At the GGA-PBEsol level, Ti2CaBaO6 (#123) ((001) in-plane biaxial strain of +1.5%, no out-of-plane cell relaxation) shows an energy relative to the unstrained cell of 6.673 meV/atom and a mean in-plane stress, positive in tension of 6.120 GPa.

According to PET-MAD-S 1.6 (machine-learned potential), Ga3Ir2La2Sb3 (#8) (+1% (001) biaxial strain) has an energy relative to the unstrained cell of 1.876 meV/atom and a mean in-plane stress, positive in tension of 1.259 GPa.

According to GGA-PBEsol, pyrochlore Zr2La2O7 (+0.5% [111] uniaxial strain) has an energy relative to the unstrained cell of 0.215 meV/atom and a uniaxial stress, positive in tension of 1.152 GPa.

According to SevenNet-l3i5 (machine-learned potential), Pt3Cs2S2Se2 (#42) (-1.5% [100] uniaxial strain) has an energy relative to the unstrained cell of 0.553 meV/atom and a uniaxial stress, positive in tension of -0.379 GPa.

According to r²SCAN, ordered Ge0.75Si0.25O2 (#3) (+0.5% (001) biaxial strain) has an energy relative to the unstrained cell of 0.572 meV/atom and a mean in-plane stress, positive in tension of 2.564 GPa.

At the EAM (force field) level, AuNi3 (#166) ([1-100], [11-20] shear strain component = +0.75%) shows an energy relative to the unstrained cell of 0.099 meV/atom and a shear stress of 0.332 GPa.

According to PET-OMat-S (machine-learned potential), Ca3BN3 (#123) (+2.25% [100] uniaxial strain) has an energy relative to the unstrained cell of 3.124 meV/atom and a uniaxial stress, positive in tension of 3.036 GPa.

According to LDA, WMoTe4 (P-6m2) (+3% biaxial strain in the (0001) plane, other dimensions held) has an energy relative to the unstrained cell of 24.00 meV/atom and a mean in-plane stress, positive in tension of 4.997 GPa.